- Li4CuAl4Si3 in P-43m: r²SCAN magnetic moment 0.00 μB/atom
- Er1 In1 O3 in No. 161: r²SCAN (remark: 4f moments left out) magnetic moment 0.00 μB/atom
- Ru1 Tc1 Y1 in No. 74: r²SCAN magnetic moment 0.00 μB/atom
- In1 O18 V7 in No. 2: r2SCAN+U (remark: the magnetic order is undecided) magnetic moment 0.08 μB/atom
- NaCl-type GaAs: r²SCAN magnetic moment 0.00 μB/atom
- Ag4 Al1 in No. 87: r²SCAN magnetic moment 0.00 μB/atom
- Ba4 O12 Sb2 Sc1 Sn1 in No. 166: GGA-PBEsol magnetic moment 0.00 μB/atom
- Ti3TaRe4 in Im-3m: r²SCAN magnetic moment 0.00 μB/atom
- Ca1 Te2 in No. 205: HSE magnetic moment 0.00 μB/atom
- Li3 P1 in No. 223: r2SCAN+rVV10 magnetic moment 0.00 μB/atom
- LiGaO2 in Cm: HSE magnetic moment 0.00 μB/atom
- Hf2 N5 Ti2 in No. 63: r²SCAN magnetic moment 0.00 μB/atom
- In6SnO7(OH)7 in P1: r²SCAN magnetic moment 0.00 μB/atom
- ordered Ta₀.₂Nb₀.₈Cd in No. 38: r²SCAN magnetic moment 0.00 μB/atom
- BaZnSi in P4/nmm: rev-vdW-DF2 magnetic moment 0.00 μB/atom
- Li2 N7 Y6 in No. 166: GGA-PBEsol magnetic moment 0.00 μB/atom
- Mo5 Te12 Zn2 in No. 42: r2SCAN+rVV10 magnetic moment 0.00 μB/atom
- Zr3TaC4 in Cmmm: r²SCAN magnetic moment 0.00 μB/atom
- Sc2Tc3Rh in P63/mmc: r²SCAN magnetic moment 0.00 μB/atom
- Cu2 K1 Se2 in No. 139: r²SCAN magnetic moment 0.00 μB/atom
- LaSiI in P-3m1: r²SCAN magnetic moment 0.00 μB/atom
- Nd1 Se2 Tl1 in No. 166: r2SCAN+rVV10 (remark: 4f moments left out) magnetic moment 0.00 μB/atom
- NbBi2 in I4/mcm: r2SCAN+rVV10 magnetic moment 0.00 μB/atom
- Hf2 Os2 Pd1 Pt1 Sb4 Zr2 in No. 5: r²SCAN magnetic moment 0.00 μB/atom